Computed values

We ran hybrid DFT (HSE06) on an Al dopant on a Mo site in a sheet of MoTe₂ (6.25% Al-doped) and found that its CBM depth below vacuum is 4.3 eV.
We ran hybrid DFT (HSE06) on the (100) surface of MgAg2TiS4 (I-4) (5.6 Å film) and found that its CBM depth below vacuum is 3.6 eV.
We ran DFT (PBEsol) on a (112̄0)-oriented hexagonal LiBeAs surface (P6₃mc, hexagonal) (5.8-Å-thick slab) and found that its CBM depth below vacuum is 4.0 eV.
We ran hybrid DFT (HSE06) on a neutral vacant Sn site in a sheet of Sn₃S₄Se₂ (36-atom supercell) (remark: doubtful) and found that its CBM depth below vacuum is 4.9 eV.